We ran r2SCAN meta-GGA on the AsGa3In2Sb4(100) surface in #44 (6.6 Å slab) and found that its ionization potential is 4.71 eV.

We ran WC on Y_{In} (6-fold site) in In3Ni2 in #164 (x_Y = 16.7%) and found that its density of states within about 0.4 eV of the Fermi level is 0.413 states/eV per atom.

When the (110) surface of Ta2NbMo3 in P4/mmm (4.5 Å film) is calculated with GGA-PBEsol, the surface energy is 2.95 J/m2.

When a nanosheet of ordered SnS0.5Se1.5 in #2 (2-layer slab) is calculated with optB88-vdW, the calculated band gap is 0.81 eV.

When a sheet of Al2Se5 in C2/m (4 layers) is calculated with HSE06+D3, the ionization potential is 5.91 eV.

We ran r2SCAN+SOC on CuIr2Nb in #139 (remark: doubtful: it includes the strain energy of another functional's geometry) and found that its formation energy is -0.42 eV/atom.

We ran HSE06 hybrid DFT on CaSr2 in #139 and found that its density of states within about 0.2 eV of the Fermi level is 1.117 states/eV per atom.

We ran r2SCAN meta-GGA on S substituting for N (site 1 of 4) in HfZr7N8 in P-6m2 (12.5% S) and found that its lattice constant a is 3.211 Å, its lattice constant c is 22.73 Å, its mean distance from the doped site to its 6 nearest neighbours is 2.630 Å and its change in volume per atom is 5.718 %.

When the AlAs2In2Sb(010) surface in #8 (4.3 Å slab) is calculated with GGA-PBEsol, the surface energy is 0.47 J/m2.

We ran HSE06 hybrid DFT on the (100) surface of Ga5As4Sb in I-4m2 (6.1 Å film) and found that its surface energy is 0.66 J/m2.

We ran HSE06 hybrid DFT on NbSi6Ti5 in #71 and found that its density of states within about 0.4 eV of the Fermi level is 0.416 states/eV per atom.

When the CoNiZr2(010) surface in #11 (4.0 Å slab) is calculated with HSE06 hybrid DFT, the density of states within about 0.2 eV of the Fermi level is 0.760 states/eV per atom.

When neutral V_{Bi} in BiInSn in #156 (27-atom supercell, elemental reference states) is calculated with GGA-PBEsol, the formation energy is 0.14 eV.

We ran r2SCAN meta-GGA on Sn_{In} (site 3 of 5) in As4Ga3In5P4 in #156 (site fraction 1/15) (remark: doubtful) and found that its substitution energy is 1.19 eV.

When a neutral La-on-Y antisite (site 3 of 3) in LaY5As6 in C2/m (36-atom cell) is calculated with HSE06 hybrid DFT, the density of states within about 0.4 eV of the Fermi level is 0.062 states/eV per atom.

When a neutral Ca vacancy in CaP2N4 in Cc (28-atom cell, from the pure elements) is calculated with DFT-LDA (remark: doubtful: it includes the strain energy of another functional's geometry), the formation energy is 7.81 eV.

When neutral V_{C} (site 2 of 5) in C5Nb2Si3 in #156 (supercell size: 40 atoms) is calculated with DFT-LDA, the density of states within about 0.4 eV of the Fermi level is 0.371 states/eV per atom.

We ran HSE06 hybrid DFT on Al4Cr3 in #139 (remark: doubtful: it includes the strain energy of another functional's geometry) and found that its formation energy is 0.20 eV/atom.

We ran r2SCAN meta-GGA on In substituting for Cd in Cd4HgSeTe4 in I-4 (8.33% In) and found that its lattice constant a is 10.28 Å, its lattice constant c is 6.502 Å, its mean distance from the doped site to its 4 nearest neighbours is 2.856 Å and its change in volume per atom is 1.329 %.

When NdH3O3 in P63/m is calculated with HSE06 hybrid DFT, the largest spin moment on one atom is 2.937 μB.

When neutral V_{Ir} in IrPd3Sc2Si4 in #115 (supercell size: 40 atoms) is calculated with GGA-PBEsol, the density of states within about 0.4 eV of the Fermi level is 0.460 states/eV per atom.

When neutral V_{Se} (site 8 of 8) in Se8Ta3W in #8 (supercell size: 36 atoms) is calculated with HSE06+D3(BJ), the density of states within about 0.4 eV of the Fermi level is 0.222 states/eV per atom.

We ran r2SCAN meta-GGA on ordered Zr1.5Ti1.5Ir in #155 and found that its formation energy is -0.51 eV/atom.

We ran PET-MAD-S 1.6 (machine-learned potential) on Nb4Ta5 in #69 and found that its volume is 18.2 Å³/atom.